r²SCAN predicts that cerium dioxide(110) (space group Fm-3m, no. 225) (C1 fluorite lattice cleaved at a 1.92 Å interlayer gap, 15.4 Å slab relaxed with 1×1 in-plane periodicity, Ce and O in the outer layer of each face) (remark: may depend on the slab's thickness; may be a surface state) has an ionization energy from the highest occupied level of 5.07 eV.